Computed values

When C₁₅H₁₅IN₂O₄ (Cc, no. 9) is calculated with r²SCAN+rVV10, the electrons per atom (filled shells, C 2p) is 2.7, the band centre from the valence band top (filled shells, C 2p) is -5.14 eV, the electrons per atom (filled shells, H 1s) is 0.6, the band centre from the valence band top (filled shells, H 1s) is -6.16 eV, the electrons per atom (filled shells, O 2p) is 4.6 and the band centre from the valence band top (filled shells, O 2p) is -4.50 eV. When C₂₆H₁₈N₆PtS₄ (P1̄, no. 2) is calculated with r²SCAN+rVV10, the mean Bader charge (Pt) is 0.24 e, the mean Bader charge (C) is 0.22 e, the mean Bader charge (N) is -1.29 e, the mean Bader charge (H) is 0.11 e and the mean Bader charge (S) is -0.06 e. We ran r²SCAN on Sr₂Pd₁₂P₇ (P3̄, no. 147) and found that its absorption of a small sphere in water (400 to 700 nm) is 24 μm²/μm³ and its absorption of a small sphere in water (700 to 1350 nm) is 5.6 μm²/μm³. When Mg2Pd8Pt3 (P-1) is calculated with r²SCAN, the shear modulus is 56.6 GPa, the Young's modulus is 153 GPa, the Poisson ratio is 0.35, the density is 12.5 g/cm³, the hydrostatic bulk modulus is 175 GPa and the universal anisotropy index is 1.2. We ran r²SCAN on YPdAgAu (F4̄3m, no. 216) and found that its states at the Fermi level per eV per atom of its element (Y 4d) is 0.64, its states at the Fermi level per eV per atom of its element (Pd 4d) is 0.14, its states at the Fermi level per eV per atom of its element (Ag 4d) is 0.040 and its states at the Fermi level per eV per atom of its element (Au 5d) is 0.067. When RbAgCoBr5 (C2/c) is calculated with r²SCAN+U+rVV10, the hole mass (along c) is 0.48 m_e and the hole mass (normal to the bc plane) is 33 m_e. When Nb₆MnRu (I4/mmm, no. 139) is calculated with r²SCAN, the electrons per atom (filled shells, Nb 4d) is 4.2, the band centre from the Fermi level (filled shells, Nb 4d) is -2.02 eV, the electrons per atom (filled shells, Mn 3d) is 5.7, the band centre from the Fermi level (filled shells, Mn 3d) is -2.25 eV, the electrons per atom (filled shells, Ru 4d) is 7.2 and the band centre from the Fermi level (filled shells, Ru 4d) is -2.88 eV. When V₂Fe₃ (I4/mmm, no. 139) is calculated with r²SCAN, the mean Bader charge (V) is 0.82 e and the mean Bader charge (Fe) is -0.54 e. When CsAlP₂Se₃S₄ (C2, no. 5) is calculated with r²SCAN with spin–orbit coupling, the valence spin splitting is 46 meV, the conduction spin splitting is 8 meV and the conduction spin splitting coefficient α is 0.12 eV Å. When InGa₂As₃ (Cc, no. 9) is calculated with GW (G0W0@r²SCAN), the calculated band gap is 1.02 eV. We ran r²SCAN on ZrTi₂Co₃ (P4/mmm, no. 123) and found that its mean Bader basin volume (Zr) is 14.2 Å³, its mean Bader basin volume (Ti) is 10.0 Å³ and its mean Bader basin volume (Co) is 17.2 Å³. We ran r²SCAN+rVV10 on RbYbSiS4 (P212121) and found that its electrons per atom (filled shells, S 3p) is 4.7 and its band centre from the valence band top (filled shells, S 3p) is -1.87 eV. When Mg₄PdSn (C2/c, no. 15) is calculated with r²SCAN, the plasma frequency is 3.89 eV, the rms Fermi velocity is 6.22 ×10⁵ m/s, the resistivity times mean free path is 21.8 ×10⁻¹⁶ Ω m², the lowest plasma frequency is 3.49 eV, the highest plasma frequency is 4.33 eV and the resistivity times mean free path along best axis is 18.5 ×10⁻¹⁶ Ω m². We ran r²SCAN+rVV10 on C₉H₅ClCrO₃ (P2₁2₁2₁, no. 19) and found that its mean Bader charge (Cr) is 1.18 e, its mean Bader charge (H) is 0.13 e, its mean Bader charge (C) is 0.23 e, its mean Bader charge (O) is -1.23 e and its mean Bader charge (Cl) is -0.19 e. We ran r²SCAN+rVV10 on Bi₃Te₄O₁₀Cl₅ (C2/m, no. 12) and found that its elastic constant (C44) is 15.4 GPa, its elastic constant (C55) is 11.4 GPa, its elastic constant (C66) is 26.6 GPa, its elastic constant (C15) is -1.6 GPa, its elastic constant (C25) is -2.8 GPa and its elastic constant (C35) is -7.4 GPa. We ran r²SCAN on NdRuSi₃ (I4mm, no. 107) and found that its electrons per atom (filled shells, Nd 5d) is 2.3, its band centre from the Fermi level (filled shells, Nd 5d) is -2.95 eV, its electrons per atom (filled shells, Ru 4d) is 7.6, its band centre from the Fermi level (filled shells, Ru 4d) is -2.81 eV, its electrons per atom (filled shells, Si 3p) is 2.6 and its band centre from the Fermi level (filled shells, Si 3p) is -3.66 eV.